DFT results

[CCSD(T)//ωB97X-D3(BJ)] gas-phase ion-pair formation e⁻ + BMe2(OAc) → BMe2⁺ + OAc⁻ + e⁻ (remark: not checked against measurements): thermodynamic threshold (T = 0 K) = 8.60 eV
[ωB97M-V//ωB97X-D3(BJ)] electron-attachment-induced cleavage of vapor-phase SnBrI₃ into neutral SnBrI₂ and the atomic iodine anion (remark: not checked against measurements): thermodynamic threshold (T = 0 K) = -0.70 eV
[PBE0-D3(BJ)//ωB97X-D3(BJ)] process e⁻ + RuBr₂(CO)₂ → RuBr₂(CO)⁻ + CO (DEA, gas phase) (remark: not checked against measurements): thermodynamic threshold (T = 0 K) = -1.34 eV
[r2SCAN-D4//ωB97X-D3(BJ)] the gas-phase ion-pair formation e⁻ + NiCl2(NHMe2) → NiCl2⁻ + HNMe2⁺ + e⁻ (remark: not checked against measurements): thermodynamic threshold (T = 0 K) = 6.73 eV
[r2SCAN-D4//ωB97X-D3(BJ)] gas-phase dissociative ionization e⁻ + ZnMeEt → ZnEt⁺ + CH3 + 2 e⁻ (remark: not checked against measurements): thermodynamic threshold (T = 0 K) = 9.95 eV
[r2SCAN-D4//ωB97X-D3(BJ)] electron-attachment-induced cleavage of vapor-phase SiH₂ into neutral SiH and the atomic hydrogen anion (remark: not checked against measurements): thermodynamic threshold (T = 0 K) = 2.43 eV
[ωB97M-V//ωB97X-D3(BJ)] OH⁻ formation from Zr(OH)₃ by gas-phase DEA with loss of neutral Zr(OH)₂ (remark: not checked against measurements; a ground state's spin is unsure): thermodynamic threshold (T = 0 K) = 4.04 eV
[r2SCAN-D4//ωB97X-D3(BJ)] electron-impact ion-pair formation of Xe⁺ and F⁻ from gas-phase XeF (remark: not checked against measurements): thermodynamic threshold (T = 0 K) = 9.28 eV
[ωB97M-V//ωB97X-D3(BJ)] gas-phase dissociative ionization e⁻ + TaMeCl2 → TaMeCl⁺ + Cl + 2 e⁻ (remark: not checked against measurements; a ground state's spin is unsure): thermodynamic threshold (T = 0 K) = 12.12 eV
[r2SCAN-D4//ωB97X-D3(BJ)] gas-phase dissociative ionization e⁻ + SnCl2(PMe3) → SnCl(PMe3) + Cl⁺ + 2 e⁻ (remark: not checked against measurements): thermodynamic threshold (T = 0 K) = 17.03 eV
[r2SCAN-D4//ωB97X-D3(BJ)] gas-phase dissociative ionization e⁻ + GeMe3(OAc) → GeMe3 + OAc⁺ (rearranged) + 2 e⁻ (remark: not checked against measurements): thermodynamic threshold (T = 0 K) = 12.06 eV
[ωB97M-V//ωB97X-D3(BJ)] gas-phase dissociative electron attachment e⁻ + nHexNH2 → NH2CH2CH2CH2CH2 + C2H5⁻, parent molecule: hexylamine (remark: not checked against measurements): thermodynamic threshold (T = 0 K) = 3.97 eV
[PBE0-D3(BJ)//ωB97X-D3(BJ)] the gas-phase ion-pair formation e⁻ + VO2Cl → VO2⁺ + Cl⁻ + e⁻ (remark: not checked against measurements): thermodynamic threshold (T = 0 K) = 9.42 eV
[CCSD(T)//ωB97X-D3(BJ)] electron-attachment-induced cleavage of vapor-phase TeOF₄ into neutral TeF₄ and the atomic oxygen anion (remark: not checked against measurements): thermodynamic threshold (T = 0 K) = 0.57 eV
[r2SCAN-D4//ωB97X-D3(BJ)] the gas-phase dissociative ionization e⁻ + HfCp2H → HfCp2 + H⁺ + 2 e⁻ (remark: not checked against measurements; a ground state's spin is unsure): thermodynamic threshold (T = 0 K) = 16.88 eV
[CCSD(T)//ωB97X-D3(BJ)] electron-induced heterolytic cleavage AlCl₃(C₂H₄) → AlCl₂(C₂H₄)⁺ + Cl⁻ in the gas phase (remark: not checked against measurements): thermodynamic threshold (T = 0 K) = 8.08 eV